Crystal, System, Functional, Remark, Result
process BHF(g) + e⁻ → BH(g) + F⁺(g) + 2e⁻, -, ωB97M-V//ωB97X-D3(BJ), not checked against measurements, thermochemical threshold E_th(0 K) 23.71 eV
"ZnMe2 adsorbed on hydroxylated α-Al2O3(0001), with 15.3 bridging OH per nm²", "coverage 0.73 × 10¹⁴ cm⁻², molecular state", r2SCAN+rVV10, -, net Bader charge of the adsorbate -0.02 e; ΔE_vac on adsorption 0.49 eV